First-principles data

compound & symmetry & theory & states at the Fermi level [per eV per atom] \\
\hline
Zr2V4Co3C3 & C2/c & DFT-r2SCAN & 0.42 \\
Na2Cu2PuTe4 & C2/m & r2SCAN+rVV10 & 0.36 \\
NiZrS₂ & Pnma & DFT-r2SCAN & 0.018 \\
CeCrOS₂ & C2/m & DFT-r2SCAN & 0.45 \\
Ba8Ni3Si43 & R32 & DFT-r2SCAN & 0.21 \\
CeFeSi₂ & P1̄ & DFT-r2SCAN & 0.67 \\
NbBi₂ & I4/mcm & r2SCAN+rVV10 & 0.68 \\
Fe4CoPtSi2 & P-4m2 & DFT-r2SCAN & 0.21 \\
Ag₂CrBr₆ & P1̄ & r2SCAN+U+rVV10 & 0.38 \\
La₈RuIrPd₂ & P2/m & DFT-r2SCAN & 0.83 \\
TiPt6Zn & P4/mmm & DFT-r2SCAN & 0.66 \\
CaZn₁₁ & I4₁/amd & DFT-r2SCAN & 0.17 \\
Ir₃Pd & I4/mmm & DFT-r2SCAN & 1.16 \\
Hf₄NbIn₃ & P4/mmm & DFT-r2SCAN & 0.55 \\
Y₅Rh₂Au₂ & Cmce & DFT-r2SCAN & 0.72 \\
Li₂PtAl & F4̄3m & DFT-r2SCAN & 0.33 \\